Task: estimate the DFT (PBEsol) result for LaAl2SiSn (P3m1).
Answer: formation enthalpy -0.34 eV/atom

Task: estimate the EAM (force field) result for NiAgAl2 (R3m).
Answer: frequency of the lowest Γ-point optical mode (negative values denote imaginary frequencies) 73.44 cm-1

Task: estimate the BEEF-vdW result for RbAuF6 (R-3) (remark: without LO-TO splitting).
Answer: maximum zone-center phonon frequency (no LO-TO splitting) 572 cm-1

Q: What does HISS give for Hf2RhAu (P4/mmm)?
A: The calculated band-gap energy is 0.00 eV.